DFT results

Task: estimate the r2SCAN result for Cu<sub>4</sub>PtLa [F-43m, #216].
Answer: unscreened intraband plasma energy 4.15 eV, lowest-energy plasmon 11.21 eV, Q<sub>LSP</sub> (−ε′/ε″) at 633 nm 0.05, fraction of incident sunlight absorbed by an opaque specimen 41 %, light transmittance τ<sub>v</sub> of a 10 nm layer 29 % and mean imaginary dielectric constant ε₂ due to interband transitions at wavelengths of 800 to 2500 nm 41

Task: estimate the r2SCAN result for Ni<sub>2</sub>TiSr [P4/mmm, #123].
Answer: 3d-projected electron count per Ti site in the occupied bands 3.0, band center ε_3d − E<sub>F</sub> of occupied Ti states -2.09 eV, 3d-projected electron count per Ni site in the occupied bands 8.9 and band center ε_3d − E<sub>F</sub> of occupied Ni states -1.86 eV

Q: What does r2SCAN give for LaBa<sub>5</sub> [Cm, #8]?
A: The 5p-projected electron count per Ba site in the occupied bands is 6.0, the band center ε_5p − E<sub>F</sub> of occupied Ba states is -14.58 eV, the 5d-projected electron count per La site in the occupied bands is 2.6, the band center ε_5d − E<sub>F</sub> of occupied La states is -0.68 eV, the 4f-projected electron count per La site in the occupied bands is 0.1 and the band center ε_4f − E<sub>F</sub> of occupied La states is -0.60 eV.

Q: What does r2SCAN+rVV10 shifted to the HSE06 gap give for Fr3Ge2Cl7 [I4/mmm]?
A: The calculated optical absorption onset relative to E<sub>g</sub> is 0.00 eV, the energy at which direct absorption first reaches 10 per micrometre is 2.71 eV, the α at 589 nm (direct transitions only) is 6.5 per μm and the ideal solar cell efficiency for a 0.5 μm thick absorber with direct absorption only is 25.3 %.

Task: estimate the r2SCAN result for CuPdZr<sub>2</sub> [Amm2, #38].
Answer: magnetic moment per atom 0.0 Bohr magnetons per atom

Task: estimate the r2SCAN+rVV10 result for C10H20O2 [P21].
Answer: average partial charge on carbon by Bader partitioning 0.11 e, average partial charge on hydrogen by Bader partitioning 0.06 e and average partial charge on oxygen by Bader partitioning -1.21 e

Q: What does r2SCAN give for AlCuEr [P-62m, #189]?
A: The imaginary part of the interband dielectric function at 0.5 eV is 47, the imaginary part of the interband dielectric function at 0.75 eV is 37, the imaginary part of the interband dielectric function at 1 eV is 30, the imaginary part of the interband dielectric function at 1.25 eV is 24, the imaginary part of the interband dielectric function at 1.5 eV is 24 and the imaginary part of the interband dielectric function at 2 eV is 18.

Task: estimate the r2SCAN result for NiMnZrSi<sub>2</sub> [I-4m2, #119].
Answer: calculated band gap E<sub>g</sub> 0.0 eV

Q: What does r2SCAN shifted to the HSE06 gap give for Cu<sub>3</sub>PSe<sub>3</sub>S [Cm, #8]?
A: The calculated optical absorption onset relative to E<sub>g</sub> is 0.19 eV, the energy at which direct absorption first reaches 10 per micrometre is 1.80 eV, the α at 589 nm (direct transitions only) is 28 per μm and the ideal solar cell efficiency for a 0.5 μm thick absorber with direct absorption only is 27.0 %.

Q: What does r2SCAN give for BiNiY [P6<sub>3</sub>mc, #186]?
A: The principal EFG component V<sub>zz</sub> at the Bi site is 18.9 ×10²¹ V/m², the (V<sub>xx</sub> − V<sub>yy</sub>)/V<sub>zz</sub> at the Bi site is 0.00, the magnitude of the Bi quadrupole coupling constant is 192 MHz and the max. NQR freq. (Bi) is 32.1 MHz.

Q: What does r2SCAN give for ZnAu<sub>4</sub>PdMg<sub>2</sub> [P4/mmm, #123]?
A: The ρλ product along the least favorable axis is 11.1 ×10⁻¹⁶ Ω m².

Q: What does r2SCAN give for AlGaV<sub>6</sub> [Amm2, #38]?
A: The E<sub>form</sub> is -0.2 eV per atom.